Crystal, Symmetry, System, Theory, Remark, Result
niggliite (PtSn), -, -, GGA-PBEsol, -, D(E) averaged from about 0.2 eV below to about 0.2 eV above EF 0.364 states/eV per atom; average band velocity magnitude at EF 9.817 10⁵ m/s
Ni2In3, "P-3m1, #164", -, LDA, -, D(E) averaged from about 0.2 eV below to about 0.2 eV above EF 0.328 states/eV per atom
Sr2MgAl, P4mm, -, r²SCAN, doubtful, D(E) averaged from about 0.2 eV below to about 0.2 eV above EF 0.746 states/eV per atom
Al3N2Sb, "P3m1, #156", using the Al3N2As cell parameters, r²SCAN, -, D(E) averaged from about 0.2 eV below to about 0.2 eV above EF 0.361 states/eV per atom